transition-state theory on r2SCAN+rVV10 run on clean Cu(111), methoxo(methyl)bis(methylcyclopentadienyl)hafnium adsorbed on a full inhibitor layer of pyridine (bound by pyridine → C5H4N* + ½ H2; 4.7 per nm²), less one molecule per cell,, 1.48 nm² cell, gas at 10 Pa (remark: not checked against measurements; with estimated vibrations) finished: base-10 logarithm of the equilibrium fractional coverage of the intact adsorbate at 250 °C, without reactions = -6.1
transition-state theory on HSE06-D3(BJ)//r2SCAN+rVV10 run on Si(100)-(2×1), with one Cl on each dimer atom, SnCl4 adsorbed, 1.18 nm² cell, gas at 10 Pa (remark: not checked against measurements) finished: base-10 logarithm of the equilibrium fractional coverage of the intact adsorbate at 250 °C, without reactions = -8.9
transition-state theory on optB88-vdW//r2SCAN+rVV10 run on amorphous Al2O3 film surface with an areal OH density of 7.2/nm², MoO2Cl2 adsorbed on a full inhibitor layer of 1,2,4-triazole (bound by triazole + OH* → C2H2N3* + H2O; 2.7 per nm²), 1.11 nm² cell, gas at 10 Pa (remark: not checked against measurements; one patch of a glass that a learned potential made; the slab has a lower form; with estimated vibrations) finished: base-10 logarithm of the equilibrium fractional coverage of the intact adsorbate at 400 °C, without reactions = -4.0
transition-state theory on rev-vdW-DF2//r2SCAN+rVV10 run on surface-chlorinated (-111)-oriented monoclinic HfO2 carrying 2.3 terminally bound and 6.9 bridge-bonded Cl per nm², bis(cyclopentadienyl)ruthenium adsorbed, 1.31 nm² cell, gas at 10 Pa (remark: not checked against measurements; includes the strain of a crowded layer) finished: base-10 logarithm of the equilibrium fractional coverage of the intact adsorbate at 250 °C, without reactions = -8.6
transition-state theory on r2SCAN+rVV10 run on bare (100) face of TiN, bis(cyclopentadienyl)ruthenium adsorbed on a full inhibitor layer of pyridine (bound by pyridine → C5H4N* + ½ H2; 4.5 per nm²), 1.78 nm² cell, gas at 10 Pa (remark: not checked against measurements; with estimated vibrations) finished: base-10 logarithm of the equilibrium fractional coverage of the intact adsorbate at 250 °C, without reactions = -7.2
transition-state theory on r2SCAN+rVV10 run on wurtzite CoO(0001) with 5.7 bridging OH per nm² (a model of native cobalt oxide), tricarbonyl(trimethylenemethane)ruthenium adsorbed on a full inhibitor layer of acetic acid (bound by AcOH + OH* → C2H3O2* + H2O; 5.7 per nm²), less one molecule per cell,, 1.40 nm² cell, gas at 10 Pa (remark: not checked against measurements; with estimated vibrations) finished: base-10 logarithm of the equilibrium fractional coverage of the intact adsorbate at 250 °C, without reactions = -7.5
transition-state theory on ωB97M-V//r2SCAN+rVV10 run on amorphous TiO2 film surface with an areal OH density of 4.1/nm², acetylacetone (enol) adsorbed, 1.46 nm² cell, gas at 10 Pa (remark: not checked against measurements; one patch of a glass that a learned potential made) finished: base-10 logarithm of the equilibrium fractional coverage of the intact adsorbate at 250 °C, without reactions = -3.2
transition-state theory on rev-vdW-DF2//r2SCAN+rVV10 run on clean W(110), diethyl sulfide adsorbed, 1.13 nm² cell, gas at 10 Pa (remark: this method missed its lab check on desorption) finished: base-10 logarithm of the equilibrium fractional coverage of the intact adsorbate at 250 °C, without reactions = 0.0